{"compound": "tetragonal Ga2 P1 Sb1(101) surface", "space_group": "I-42d", "system": "terminated by a half-occupied layer of Sb, with Ga beneath, from the bulk band edges", "method": "DFT-HSE06", "ionisation energy [eV]": 4.8}
{"compound": "tetragonal La5 Li5 N12 Si4(110) surface", "space_group": "P-4b2", "system": "terminated by a half-occupied layer of La4N4, with N beneath, from the bulk band edges", "method": "DFT-HSE06", "ionisation energy [eV]": 3.9}
{"compound": "BaCr(PO4)2", "space_group": "C2/m", "system": "(100) surface, ending in O over O, from the bulk band edges", "method": "DFT-r2SCAN", "ionisation energy [eV]": 7.2}
{"compound": "NaCaBe2(BO3)2F", "space_group": "Cc", "system": "(010) surface, ending in Be2O (out of Be2B2O2) over F, O, O, B2O (out of Be2B2O2) and O, from the bulk band edges", "method": "DFT-r2SCAN", "ionisation energy [eV]": 7.1}
{"compound": "tetragonal Ag2 Be1 S4 Si1(110) surface", "space_group": "I-4", "system": "terminated by a half-occupied layer of AgBe, with S beneath, from the bulk band edges", "method": "DFT-HSE06", "ionisation energy [eV]": 6.5}
{"compound": "tetragonal Al2 C1 S1(101) surface", "space_group": "I-42d", "system": "terminated by a half-occupied layer of S, with Al beneath, from the bulk band edges", "method": "DFT-HSE06", "ionisation energy [eV]": 6.5}
{"compound": "cubic Pb7 Sn1 Te8(311) surface", "space_group": "Fm-3m", "system": "terminated by a half-occupied layer of Pb, with 4 Te beneath, from the bulk band edges", "method": "r2SCAN+rVV10", "ionisation energy [eV]": 4.2}
{"compound": "cubic F6 K2 Mo1 Na1(110) surface", "space_group": "Fm-3m", "system": "terminated by 2 F, with K2NaMoF2 beneath, from the bulk band edges", "method": "DFT-HSE06", "ionisation energy [eV]": 5.5}